[r2SCAN+rVV10 and r2SCAN] ordered SnSe0.75S0.25 (Pm, no. 6): electron Fröhlich parameter α_e = 0.472, conduction-band polaron binding energy = 11 meV, conduction-band polaron mass = 0.30 mₑ, hole Fröhlich coupling constant = 0.565, stabilisation energy of the hole polaron = 14 meV, hole polaron effective mass = 0.41 mₑ
[r2SCAN meta-GGA] SrAgTeF (P4/nmm, no. 129): electron Fröhlich parameter α_e = 1.25, conduction-band polaron binding energy = 32 meV, conduction-band polaron mass = 0.32 mₑ, mean LO phonon frequency ω_LO = 25 meV
[r2SCAN meta-GGA] MgAl4O7 (C2/c, no. 15): electron Fröhlich parameter α_e = 4.10, conduction-band polaron binding energy = 192 meV, conduction-band polaron mass = 1.1 mₑ, hole Fröhlich coupling constant = 10.2, mean LO phonon frequency ω_LO = 44 meV
[r2SCAN meta-GGA] LaAuOTe (Cmme, no. 67): electron Fröhlich parameter α_e = 1.14, conduction-band polaron binding energy = 38 meV, conduction-band polaron mass = 0.78 mₑ, hole Fröhlich coupling constant = 0.849, stabilisation energy of the hole polaron = 28 meV, hole polaron effective mass = 0.39 mₑ
[r2SCAN+rVV10 and r2SCAN] barium hexafluoroantimonate (P-1, no. 2): electron Fröhlich parameter α_e = 5.15, conduction-band polaron binding energy = 191 meV, conduction-band polaron mass = 3.3 mₑ, mean LO phonon frequency ω_LO = 34 meV
[r2SCAN meta-GGA] CaCrO4 (I41/amd): electron Fröhlich parameter α_e = 3.24, conduction-band polaron binding energy = 189 meV, conduction-band polaron mass = 2.8 mₑ, hole Fröhlich coupling constant = 6.32, mean LO phonon frequency ω_LO = 56 meV
[r2SCAN meta-GGA] potassium aluminum molybdate (P-3m1, no. 164): electron Fröhlich parameter α_e = 7.26, hole Fröhlich coupling constant = 5.26, stabilisation energy of the hole polaron = 370 meV, mean LO phonon frequency ω_LO = 64 meV
[r2SCAN meta-GGA] Mg4Sb2O (I4/mmm, no. 139): electron Fröhlich parameter α_e = 0.620, conduction-band polaron binding energy = 25 meV, conduction-band polaron mass = 0.29 mₑ, hole Fröhlich coupling constant = 0.757, stabilisation energy of the hole polaron = 30 meV, hole polaron effective mass = 0.41 mₑ
[r2SCAN+rVV10 and r2SCAN] Ca3MgTe4 (P4/mmm, no. 123): electron Fröhlich parameter α_e = 2.72, conduction-band polaron binding energy = 49 meV, conduction-band polaron mass = 0.81 mₑ, hole Fröhlich coupling constant = 2.73, stabilisation energy of the hole polaron = 49 meV, hole polaron effective mass = 0.91 mₑ
[r2SCAN meta-GGA] NaNbSe2 (P63/mmc, no. 194): electron Fröhlich parameter α_e = 0.226, conduction-band polaron binding energy = 5.5 meV, conduction-band polaron mass = 0.61 mₑ, hole Fröhlich coupling constant = 0.253, stabilisation energy of the hole polaron = 6.2 meV, hole polaron effective mass = 0.75 mₑ
[r2SCAN meta-GGA] BaZn2Ti2O7 (Imm2): electron Fröhlich parameter α_e = 6.09, mean LO phonon frequency ω_LO = 71 meV
[r2SCAN meta-GGA] NaZn(CO3)(OH) (Pc): electron Fröhlich parameter α_e = 3.36, conduction-band polaron binding energy = 168 meV, conduction-band polaron mass = 1.1 mₑ, hole Fröhlich coupling constant = 8.27, mean LO phonon frequency ω_LO = 48 meV